DFT results

Within DFT-r2SCAN, a (001)-oriented BaSO4 surface (space group No. 62) (10.7 Å film) is found to have an ionization energy of 6.92 eV.

Within HISS, the (10-10) surface of hexagonal CsVCl3 (space group P63/mmc) (12.4 Å film) (remark: not the ground state) is found to have an ionization energy of 5.07 eV.

The (010) surface of TeO2 (space group Fdd2) (10.6 Å film) was studied in DFT-HSE06, where its ionization energy equals 6.72 eV.

Within HSE12s, a (11-20)-oriented RbCsHCl surface (space group No. 160) (6.8 Å film) is found to have an ionization energy of 4.14 eV.